Simulation summary

mBJ run on TiZr2HfO8 [P2], arsenic replacing oxygen (As_O) (site 4 of 4), with 4.17% arsenic (remark: doubtful) finished: net spin magnetization integrated over the cell = 1 μB
DFT-PBE run on B2NP(11-20) slab [R3m], 7.3 Å thick layer finished: E_surf = 0.48 J/m2
DFT-PBE run on IrTiO4(0 1 0) slab [Cmmm], 9.8 Å thick layer finished: E_surf = 0.84 J/m2
SevenNet-l3i5 (machine-learned potential) run on TiWO5 [Pmm2] (remark: doubtful) finished: average volume per atom = 12.4 Å3/atom
revPBE run on ZrTaN2 [P-6m2], neutral Ta vacancy, 36-atom cell, from the pure elements (remark: doubtful: it includes the strain energy of another functional's geometry) finished: E_f = 2.36 eV
DFT-PBEsol run on ordered Si0.5Ge0.5 [C2/c] finished: unit cell dimension a = 7.840 Å, unit-cell parameter b = 7.840 Å, lattice parameter c = 6.786 Å, density ρ = 3.927 g/cm³, average nearest-neighbor distance ⟨dNN⟩ = 2.376 Å, conventional unit cell angle β = 125.2 deg
DFT-PBE run on LaN3O6 [R3m] finished: calculated widest DOS gap near the Fermi level EF = 2.218 eV, calculated HOMO-LUMO gap = 2.218 eV
HSE06@PBE run on PdPtSe2S2(0 0 1) slab [P21/c], 11.2 Å thick layer finished: calculated band gap Eg = 0.45 eV
DFT-HSE06 run on V2ZrO6H2, two-dimensional (2D) nanosheet finished: electron affinity χ = 4.49 eV
DFT-PBE run on MoHf3N2 [Amm2] finished: average volume per atom = 14.6 Å3/atom
DFT-PBE run on Pb4SSeTe2 [Fmmm] finished: calculated widest DOS gap near the Fermi level EF = 0.438 eV, calculated HOMO-LUMO gap = 0.438 eV
DFT-PBEsol run on AlZrC2(1 1 0) slab [P4/mmm], 4.6 Å thick layer finished: workfunction = 4.21 eV
DFT-PBE run on zincblende GaP(1 1 0) slab [F-43m], 7.8 Å thick layer finished: ionization potential = 5.37 eV [expt.: ionisation energy 5.98 eV (single crystal, (110) face, 1x1 surface)]
DFT-r2SCAN run on AlWNbC [P-6m2], neutral missing tungsten atom (v_W), simulation box of 32 atoms finished: mean outward relaxation of the nearest neighbours around the defect = -0.039 Å, largest displacement magnitude among host-lattice atoms = 0.086 Å
DFT-HSE06 run on ordered Mg0.6Zn0.4O(0 0 1) slab [Immm], 15.1 Å thick layer finished: ionization potential = 6.51 eV
MACE-MPA-0 (machine-learned potential) run on WTaSSe3 [P3m1], niobium replacing tantalum (Nb_Ta), substitution level 1/4 (remark: doubtful: it includes the strain energy of another functional's geometry) finished: ΔE_sub = -0.08 eV
PET-MAD-S 1.6+D3(BJ) (machine-learned potential) run on Ga2InSb3 [Imm2] finished: average volume per atom = 30.3 Å3/atom
HSE06@PBE run on Bi2Te3, two-dimensional (2D) nanosheet finished: calculated band gap Eg = 1.50 eV
DFT-PBEsol run on Ti3Zr2HfN6(1 0 0) slab [C2/m], 14.0 Å thick layer finished: E_surf = 2.79 J/m2
HSE06@PBE run on Ga3Al3As2PSb3 [P31m], (10-10) surface, 18.8 Å film finished: calculated Eg^dir = 1.370 eV
DFT-HSE06 run on Be2PI [R3m], sheet, 1 layer finished: calculated Eg^dir = 3.288 eV
DFT-PBE run on BiCuTeSe(0 1 0) slab [Pmc21], 4.4 Å thick layer finished: E_surf = 0.11 J/m2
HSE06@PBE run on Zn2BeS2Te(0 1 0) slab [Imm2], 5.9 Å thick layer finished: electron affinity χ = 3.64 eV
DFT-PBEsol run on V2Nb5(1 0 0) slab [C2/m], 13.9 Å thick layer finished: E_surf = 2.46 J/m2